Calculated properties

formula & case & functional & remark & result \\
\hline
one Bi atom on free-standing monolayer 1H-WS2 with O in place of one S of the upper face & at the transition state for passing through & r²SCAN+rVV10 & - & height above the mid-plane of the sheet -0.75 angstrom; Bader charge on the Bi atom 0.82 e; Bi magnetic moment (Hirshfeld) 0.11 Bohr magnetons; net spin moment 1 Bohr magnetons; d$_{min}$(Bi–O) 2.25 angstrom; d$_{min}$(Bi–S) 2.45 angstrom \\
one Ta atom on free-standing monolayer 1H-MoS2 with one S vacancy in the upper face, at 6% biaxial tension & where it lands from below & r²SCAN+rVV10 & this method missed its lab check & height above the mid-plane of the sheet -1.24 angstrom \\
single Cs atom on freestanding GaS monolayer with one S vacancy in the top S layer & relaxed adsorption configuration, approached from below & r²SCAN+rVV10 & this method missed its lab check & height above the mid-plane of the sheet -5.08 angstrom \\
one In atom on a suspended 1H-MoS$_{2}$ monolayer having a single upper-face S vacancy, with 6% biaxial tensile strain & relaxed adsorption configuration, approached from below & r²SCAN+rVV10 & this method missed its lab check & height above the mid-plane of the sheet -3.54 angstrom \\
one Pb atom on free-standing monolayer 1T-ZrS2 with one S vacancy in the upper face & where it lands from below & r²SCAN+rVV10 & this method missed its lab check & height above the mid-plane of the sheet -3.26 angstrom \\
one Cd atom on suspended single-layer 1H-WSe$_{2}$ with a pair of neighbouring V_Se in the upper face & at the top of the penetration barrier & r²SCAN+rVV10 & - & height above the mid-plane of the sheet -1.95 angstrom; Bader charge on the Cd atom 0.57 e; Cd magnetic moment (Hirshfeld) 0.04 Bohr magnetons; net spin moment 0.0 Bohr magnetons; d$_{min}$(Cd–Se) 2.39 angstrom; d$_{min}$(Cd–W) 2.89 angstrom \\
one He atom on free-standing monolayer 1H-WS2 with a vacancy of one W and three of its S neighbours (cut from the upper face) & in its physisorption well on the way out below & r²SCAN+rVV10 & the defect has reconstructed, with an atom moved to another site & height above the sheet's mid-plane -3.72 angstrom; distance to the centre of the defect measured parallel to the sheet 1.85 angstrom; He Bader charge -0.01 e; nearest-neighbor distance from guest He to sheet W 4.06 angstrom; nearest-neighbor distance from guest He to sheet S 3.71 angstrom; largest sheet-atom displacement 0.00 angstrom \\
Y adatom on free-standing single-layer hexagonal BN with an SW defect & at the site where it settles coming from above & r²SCAN+rVV10 & this method missed its lab check; the atom heals the defect & height above the mid-plane of the sheet 1.95 angstrom \\
one Cd atom on free-standing monolayer 1T-TiS2 with one S vacancy in the upper face & where it lands from below & r²SCAN+rVV10 & this method missed its lab check & height above the mid-plane of the sheet -3.20 angstrom \\
Cd/1T-ZrS$_{2}$ monolayer with one upper-face S monovacancy (one Cd atom, no substrate) & relaxed adsorption configuration, approached from below & r²SCAN+rVV10 & this method missed its lab check & height above the mid-plane of the sheet -4.19 angstrom \\
single Cd atom on free-standing monolayer 1H-WS$_{2}$ with one S of the top layer substituted by O & at the site where it settles coming from above & r²SCAN+rVV10 & this method missed its lab check & height above the mid-plane of the sheet 3.76 angstrom \\